Simulation summary

- hydroxylated monoclinic ZrO2(-111), with 4.5 bridging OH per nm², tricarbonyl(trimethylenemethane)ruthenium adsorbed on a full inhibitor layer of acetic acid (bound by AcOH + OH* → C2H3O2* + H2O; 4.5 per nm²), less one molecule per cell,, 1.33 nm² cell: r²SCAN+rVV10 d_min(C_molecule–Zr_surface) 3.17 Å, vertical distance of the precursor's Ru above the undisturbed layer's highest heavy atom 1.1 Å, net QTAIM (Bader) charge of the adsorbed species -0.01 e